Calculated properties

compound	symmetry	functional	result
VAgLi2Cl6	R3, #146	r2SCAN+U	300 K effective density of valence-band states N_V 7.6e+20 cm^-3; energy separation to the next valence band of the same spin 0.00 eV; absolute VBM↑–VBM↓ separation 0.21 eV
AgNa2AsSe4	I-4, #82	r2SCAN+rVV10 shifted to the HSE06 gap	calculated onset–gap separation (E_onset − E_gap) 0.01 eV; photon energy hν at the 10 per micron onset of direct absorption 2.07 eV; direct optical absorption coefficient α at λ = 589 nm 17 per μm; ideal solar cell efficiency for a 0.5 μm thick absorber with direct absorption only 32.1 %
YCa3Se4	Cmmm, #65	r2SCAN+rVV10	L* 37; a* (CIELAB colour) -2; b* -12; CIELAB chroma C* 13
C10H14N2O6S2	P2_1/c, #14	r2SCAN+rVV10	E above hull 137 meV atom⁻¹; cohesive energy of the solid 4.68 eV/atom; theoretical density 1.71 g cm⁻³
NaMoO8P2	P2_12_12_1, #19	r2SCAN+U	Mo 4d PDOS per atom integrated over occupied states 3.5; band center ε_4d − E_VBM of occupied Mo states -4.37 eV; P 3p PDOS per atom integrated over occupied states 1.1; band center ε_3p − E_VBM of occupied P states -6.11 eV; O 2p PDOS per atom integrated over occupied states 5.0; band center ε_2p − E_VBM of occupied O states -3.70 eV
SiH2ClF	Cmc2_1, #36	r2SCAN+rVV10	calculated bandgap 5.81 eV
Ga2PtPd9	P4/mmm, #123	DFT (r2SCAN)	reflectivity at 450 nm 59 %; reflectivity at 550 nm 63 %; reflectivity at 633 nm 67 %; reflectivity at 650 nm 68 %
Pd12Ca2Si7	P-3, #147	DFT (r2SCAN)	mean atoms-in-molecules (AIM) charge on Ca 1.40 e; mean atoms-in-molecules (AIM) charge on Pd -0.55 e; mean atoms-in-molecules (AIM) charge on Si 0.54 e
In5MgTe8	C2, #5	r2SCAN+rVV10	zz component of the Mg electric-field-gradient tensor in its principal axis system 0.13 ×10²¹ V/m²; η of the EFG at Mg 0.54; abs(C_Q) for Mg 0.611 MHz; highest ν_NQR(Mg) 0.174 MHz
CrGaZnO4	Imma, #74	r2SCAN+U	energy separation to the next valence band of the same spin 0.00 eV
GaZn2Ir2	P4/mbm, #127	DFT (r2SCAN)	Ir 5d PDOS per atom integrated over occupied states 8.4; iridium 5d band centre (filled states only, Fermi level at zero) -3.16 eV; Zn 3d PDOS per atom integrated over occupied states 10; zinc 3d band centre (filled states only, Fermi level at zero) -7.51 eV; Ga 4s PDOS per atom integrated over occupied states 1.3; gallium 4s band centre (filled states only, Fermi level at zero) -7.74 eV
CoCuSrF6	C2, #5	r2SCAN+U	n-type DOS effective mass 24 m_0; CB effective density of states at room temperature 3e+21 cm^-3; energy difference from the first conduction band to the next with the same spin 2.34 eV; hole eff. mass 49 m_0; valence-band density-of-states effective mass 22 m_0; 300 K effective density of valence-band states N_V 2.6e+21 cm^-3
CdCsSbS3	P2_1/m, #11	r2SCAN+rVV10	calculated min. direct gap 1.99 eV; calculated E_gap with SO coupling 1.73 eV
PaBaPO2	P4mm, #99	DFT (r2SCAN)	mean Bader atomic volume of barium 25.5 Å³; mean Bader atomic volume of protactinium 18.1 Å³; mean Bader atomic volume of phosphorus 31.7 Å³; mean Bader atomic volume of oxygen 16.2 Å³
ZnPt6Ni5	Cmmm, #65	DFT (r2SCAN)	N(E_F) including spin-orbit coupling 0.82 per eV per atom; cohesive energy per atom with spin-orbit coupling (SOC) 4.79 eV/atom
In3PtSr3	C2/m, #12	DFT (r2SCAN)	volume 31.0 A^3/atom
VTiC	I-42d, #122	DFT (r2SCAN)	partial DOS of Ti 3d states at E_F per eV and Ti atom 0.55; partial DOS of V 3d states at E_F per eV and V atom 0.69; partial DOS of C 2p states at E_F per eV and C atom 0.038
FeK2P2O7	P-42_1m, #113	r2SCAN+U	electron mass m* in the basal (ab) plane 44 m_0
SrBiCuOSe2	P21/m	DFT (r2SCAN)	shear modulus 24.8 GPa; Young's modulus 64.0 GPa; Poisson's ratio 0.29; theoretical density 6.74 g cm⁻³; bulk modulus B 50.4 GPa; universal anisotropy index (5G_V/G_R + K_V/K_R − 6) 0.48
Cs2BeH4	Pnma	r2SCAN+SOC	r2SCAN E_g w/ SOC 4.77 eV
Ag3Pt5	Amm2, #38	DFT (r2SCAN)	optical absorption per unit volume of a small spherical particle in water between 400 and 700 nm 17 μm²/μm³; optical absorption per unit volume of a small spherical particle in water between 700 and 1350 nm 3.2 μm²/μm³
K4P4O12·2H2O	P-1, #2	DFT (r2SCAN)	band-gap shift per unit pressure 132 meV/GPa; calculated band gap volume deformation potential -3.44 eV; calculated volume deformation potential of the minimum direct band gap -3.44 eV; bulk modulus B 26.1 GPa
IrRu3	P6_3/mmc, #194	DFT (r2SCAN)	real part of the dielectric constant at a wavelength of 633 nm 9.2; imaginary part of the dielectric function at 633 nm 47
InSr2F7	P2_1/c, #14	DFT (r2SCAN)	11 component of the elastic stiffness tensor in Voigt notation 89.6 GPa; 12 component of the elastic stiffness tensor in Voigt notation 54.1 GPa; 13 component of the elastic stiffness tensor in Voigt notation 51.7 GPa; 22 component of the elastic stiffness tensor in Voigt notation 133 GPa; 23 component of the elastic stiffness tensor in Voigt notation 59.4 GPa; 33 component of the elastic stiffness tensor in Voigt notation 131 GPa